hexagonal Hf₂Sc₃Si₃ (P6₃/mcm) was studied in r2SCAN meta-GGA, where its volumetric mass density equals 6.23 g/cc, its ΔE vs. competing phases equals 54 meV per atom, its cohesive energy Ec equals 5.61 eV/atom and its electronic DOS g(EF) equals 0.77 per eV per atom.

Within r2SCAN meta-GGA, cubic AsPtZr (F4̄3m) (NM calculation) is found to have a volumetric mass density of 9.88 g/cc, a cohesive energy Ec of 5.58 eV/atom and an electronic DOS g(EF) of 1.45 per eV per atom.

Within r2SCAN meta-GGA, orthorhombic CoMnO₆Pt₂ (Cmmm) is found to have a volumetric mass density of 9.23 g/cc, a ΔE vs. competing phases of 199 meV per atom, a cohesive energy Ec of 4.66 eV/atom and an electronic DOS g(EF) of 0.30 per eV per atom.

Li2Si4O9 (C2) was studied in r2SCAN meta-GGA, where its volumetric mass density equals 2.16 g/cc and its cohesive energy Ec equals 6.01 eV/atom.

tetragonal I₂Mo₂O₅Sr₃ (I4/mmm) was studied in r2SCAN meta-GGA, where its volumetric mass density equals 5.52 g/cc, its ΔE vs. competing phases equals 155 meV per atom and its cohesive energy Ec equals 5.02 eV/atom.

Within r2SCAN meta-GGA, CaPt2AuSi (P4/nmm) is found to have a volumetric mass density of 11.80 g/cc, a cohesive energy Ec of 5.14 eV/atom and an electronic DOS g(EF) of 0.37 per eV per atom.

Within DFT (PBE), Mn2NiPt (I4/mmm) is found to have a volumetric mass density of 11.41 g/cc, a ΔE vs. competing phases of -9 meV per atom, a cohesive energy Ec of 4.85 eV/atom and an electronic DOS g(EF) of 0.14 per eV per atom.

Within r2SCAN meta-GGA, triclinic BCsS₆Sn₂ (P1) is found to have a volumetric mass density of 3.64 g/cc, a ΔE vs. competing phases of 16 meV per atom and a cohesive energy Ec of 3.81 eV/atom.

Within r2SCAN meta-GGA, orthorhombic ordered Ba₀.₅Sr₀.₅HfO₃ (Cmcm) is found to have a volumetric mass density of 7.95 g/cc, a ΔE vs. competing phases of 14 meV per atom and a cohesive energy Ec of 7.00 eV/atom.

Within r2SCAN meta-GGA, AuNbI6 (R-3) is found to have a volumetric mass density of 6.09 g/cc, a ΔE vs. competing phases of 89 meV per atom and a cohesive energy Ec of 2.52 eV/atom.

Within r2SCAN meta-GGA, tetragonal EuFe₄P₄Sr (P4/mmm) is found to have a volumetric mass density of 5.69 g/cc, a cohesive energy Ec of 4.42 eV/atom and an electronic DOS g(EF) of 0.233 per eV per atom.

ScTiSi2 (Pbcm) was studied in r2SCAN meta-GGA, where its volumetric mass density equals 3.78 g/cc, its ΔE vs. competing phases equals 28 meV per atom, its cohesive energy Ec equals 5.32 eV/atom and its electronic DOS g(EF) equals 0.42 per eV per atom.